Al5P3As2 (I-4m2) by PBE+D3 (remark: doubtful) → effective mass of electrons 0.38 mₑ
Ga3PAs2 (Pmm2), +1% biaxial strain in the (100) plane by DFT (LDA) → computed electronic band gap 0.55 eV
WHf3Si8 (Amm2) by PET-OMat-S (machine-learned potential) → volume per atom 15.8 Å3/atom
beta-InSe, (0001) biaxial strain, ε = +1.5% by PBEsol+D3(BJ) → frequency of the lowest Γ-point optical mode (negative values denote imaginary frequencies) 21.78 cm⁻¹
SnGeO4 (Pmn2_1), uniaxial strain ε = +3% along [100] by rigid-ion Morse (force field) → volume per atom 10.8 Å3/atom
Al2BN3 (P3m1) by DFT (PBE) → harmonic mean of the directional hole effective masses 0.827 mₑ
TiCuKN2 (P-4m2), (001) biaxial strain, ε = -0.5% by PET-OMAD-S (machine-learned potential) (remark: without LO-TO splitting) → highest phonon wavenumber at q = 0 (without LO–TO splitting) 547 cm⁻¹
γ-Nb4N3 (I4/mmm) by PET-OMat-S (machine-learned potential) → volume per atom 12.2 Å3/atom